Calculated properties

At the OFR2 level, a Sb dopant on a Fe site in tetragonal iron disilicide (space group P4/mmm) (1/8 substitution) (remark: doubtful: it includes the strain energy of another functional's geometry) shows a substitutional energy of 6.97 eV.
According to DFT-PBEsol, a (10-10)-oriented surface of trigonal Nb2Ru (space group P-3m1) (11.7 Å slab) has a density of states within about 0.2 eV of the Fermi energy of 0.873 states/eV per atom.
At the BEEF-vdW level, the (11-20) surface of MnCuGa (space group P-6m2) (8.1 Å film) (remark: doubtful: it includes the strain energy of another functional's geometry) shows a surface energy of 1.34 J m-2.
At the MS-PBEl level, the (010) surface of GaAl3N2P2 (space group Cm) (8.6 Å film) shows an E_vac − E_VBM of 5.03 eV.
According to DFT-r2SCAN, a (11-20)-oriented surface of hexagonal Ag3Cu (space group P-6m2) (8.4 Å slab) has a surface energy of 1.04 J m-2.
At the EAM (force field) level, a (101)-oriented surface of tetragonal Ag9Cu (space group P4/mmm) (11.3 Å slab) shows a surface energy of 1.04 J m-2.
According to BEEF-vdW, a (010)-oriented surface of orthorhombic LaYIrGa (space group Amm2) (8.3 Å slab) (remark: doubtful: it includes the strain energy of another functional's geometry) has a surface energy of 0.96 J m-2.
According to DFT-r2SCAN, rhombohedral Sc2GeTe (space group R3m) has a density of states within about 0.4 eV of the Fermi energy of 0.262 states/eV per atom.
According to DFT-r2SCAN, a (110)-oriented surface of cubic TiVMoCo (space group F-43m) (10.5 Å slab) has an avg. NN distance rNN of 2.500 Å, a height difference between the highest and lowest nuclei in the film of 8.595 Å and a shortest interatomic distance of 2.405 Å.
At the DFT-PBEsol level, monoclinic La2WO6 (space group P2_1/c) shows a compression modulus of 58 GPa.
At the MS-PBEl level, a (010)-oriented surface of monoclinic LiVTiSe4 (space group Cm) (8.7 Å slab) (remark: doubtful: it includes the strain energy of another functional's geometry) shows a surface energy of 0.41 J m-2.
According to r2SCAN+SOC, a neutral Mg-on-Ag antisite in tetragonal Mg2Au2Ag (space group P4/mbm) (30-atom supercell, referenced to the pure elements) (remark: doubtful: it includes the strain energy of another functional's geometry) has an E_f of -0.71 eV.
According to DFT-PBEsol, an Ir dopant on an Al site (site 3 of 3) in hexagonal WAl5 (space group P6_322) (1/30 substitution) has a substitutional energy of -0.70 eV.
At the MACE-MPA-0 (machine-learned potential) level, orthorhombic Cu2CdSiSe2Te2 (space group Fmm2) shows a Voigt–Reuss–Hill shear modulus of 18.72 GPa, a Hill Young's modulus EH of 49.87 GPa and a VRH Poisson's ratio of 0.332.
At the DFT-PBEsol level, Mg7InSn2 (space group I4/mmm) (remark: without LO-TO splitting) shows a highest-frequency Γ mode without LO–TO splitting of 259 1/cm.
At the DFT-HSE06 level, a Cu dopant on an Ag site in chalcopyrite silver indium sulfide (1/8 substitution) (remark: doubtful: it includes the strain energy of another functional's geometry) shows a substitutional energy of -0.15 eV.